Simulation summary

Li2SrV2O7 (I4/mmm, #139) by DFT-r2SCAN (remark: or more) -> largest principal value of the conduction-band effective mass tensor 50 m_e
Ac2GeI2 (R-3m, #166) by r2SCAN+rVV10 (remark: or more) -> largest principal value of the conduction-band effective mass tensor 50 m_e
ordered Zr0.5Ti0.5NI (Pmm2, #25) by r2SCAN+D4 (remark: or more) -> largest principal value of the conduction-band effective mass tensor 50 m_e
lutetium triiodide (R-3, #148) by a calculation of effective masses (r2SCAN on HSE06+D3's structure, without spin-orbit coupling) (remark: or more) -> largest principal value of the conduction-band effective mass tensor 50 m_e
KSn2Br5 (I4/mcm, #140) by DFT-r2SCAN (remark: or more) -> largest principal value of the conduction-band effective mass tensor 50 m_e
CuSnNbS5 (P2_1/m, #11) by r2SCAN+rVV10 (remark: or more) -> largest principal value of the conduction-band effective mass tensor 50 m_e
Ba3In2WO9 (P-3m1, #164) by a calculation of effective masses (r2SCAN on HSE06's structure, without spin-orbit coupling) (remark: or more) -> largest principal value of the conduction-band effective mass tensor 50 m_e, largest principal effective mass of holes 50 m_e
alpha-NaFeO2 (R-3m) by r2SCAN+U (remark: or more) -> largest principal value of the conduction-band effective mass tensor 50 m_e, largest principal effective mass of holes 50 m_e
Mg3ScO3N (P4/nmm, #129) by a calculation of effective masses (r2SCAN on HSE06's structure, without spin-orbit coupling) (remark: or more) -> largest principal value of the conduction-band effective mass tensor 50 m_e, largest principal effective mass of holes 50 m_e
CrSeCl (Pmma, #51) by r2SCAN+rVV10 (remark: or more) -> largest principal value of the conduction-band effective mass tensor 50 m_e
MgMnI4 (R-3m, #166) by r2SCAN+rVV10 (remark: or more) -> largest principal value of the conduction-band effective mass tensor 50 m_e, largest principal effective mass of holes 50 m_e
Sr4GeS5 (P2_1/m, #11) by r2SCAN+rVV10 (remark: or more) -> largest principal value of the conduction-band effective mass tensor 50 m_e, largest principal effective mass of holes 50 m_e
ordered Hf0.5Zr0.5NI (Pmm2, #25) by r2SCAN+D4 (remark: or more) -> largest principal value of the conduction-band effective mass tensor 50 m_e
Li10Hf2MoN8 (C2/m) by DFT-r2SCAN (remark: or more) -> largest principal value of the conduction-band effective mass tensor 50 m_e, largest principal effective mass of holes 50 m_e
Bi2ThO3S2 (P4/nmm, #129) by r2SCAN+rVV10 (remark: or more) -> largest principal value of the conduction-band effective mass tensor 50 m_e, largest principal effective mass of holes 50 m_e
InSn2I5 (I4/mcm, #140) by r2SCAN+rVV10 (remark: or more) -> largest principal value of the conduction-band effective mass tensor 50 m_e
Ba3Mn2Cd4Sb6 (P-3m1) by r2SCAN+rVV10 (remark: or more) -> largest principal value of the conduction-band effective mass tensor 50 m_e
ordered Ta0.5Nb0.5O2Br (P2_1/m, #11) by r2SCAN+rVV10 (remark: or more) -> largest principal value of the conduction-band effective mass tensor 50 m_e
LaIn2I5 (P2_1/m, #11) by r2SCAN+rVV10 (remark: or more) -> largest principal value of the conduction-band effective mass tensor 50 m_e, largest principal effective mass of holes 50 m_e
LiCa2Ta3O10 (I-4m2, #119) by a calculation of effective masses (r2SCAN on HSE06's structure, without spin-orbit coupling) (remark: or more) -> largest principal value of the conduction-band effective mass tensor 50 m_e, largest principal effective mass of holes 50 m_e
SrHfN2 (P4/nmm, #129) by DFT-r2SCAN (remark: or more) -> largest principal value of the conduction-band effective mass tensor 50 m_e
AgNO3·H2O (C2, #5) by r2SCAN+D4 (remark: or more) -> largest principal value of the conduction-band effective mass tensor 50 m_e, largest principal effective mass of holes 50 m_e
bismuth(III) chloride (Immm, #71) by r2SCAN+D4 (remark: or more) -> largest principal value of the conduction-band effective mass tensor 50 m_e
ordered MoTe0.5S1.5 (P3m1, #156) by r2SCAN+D4 (remark: or more) -> largest principal value of the conduction-band effective mass tensor 50 m_e
tantalum dioxide bromide (Cmcm, #63) by r2SCAN+rVV10 (remark: or more) -> largest principal value of the conduction-band effective mass tensor 50 m_e
KNbO2 (P6_3/mmc, #194) by DFT-r2SCAN (remark: or more) -> largest principal value of the conduction-band effective mass tensor 50 m_e
RbAuI3 (C2/m) by r2SCAN+rVV10 (remark: or more) -> largest principal value of the conduction-band effective mass tensor 50 m_e
LiGe2BrCl2 (P-3m1, #164) by r2SCAN+D4 (remark: or more) -> largest principal value of the conduction-band effective mass tensor 50 m_e, largest principal effective mass of holes 50 m_e
Mg4ScPS4 (Cm) by a calculation of effective masses (r2SCAN on HSE06's structure, without spin-orbit coupling) (remark: or more) -> largest principal value of the conduction-band effective mass tensor 50 m_e
Cs2AgAuCl6 (I4/mmm) by r2SCAN+rVV10 (remark: or more) -> largest principal value of the conduction-band effective mass tensor 50 m_e, maximum electron or hole effective mass over all directions 50 m_e
GeBrCl4 (P-3, #147) by DFT-r2SCAN (remark: or more) -> largest principal value of the conduction-band effective mass tensor 50 m_e, largest principal effective mass of holes 50 m_e
Ca2TiO4 (Pbam, #55) by a calculation of effective masses (r2SCAN on HSE06's structure, without spin-orbit coupling) (remark: or more) -> largest principal value of the conduction-band effective mass tensor 50 m_e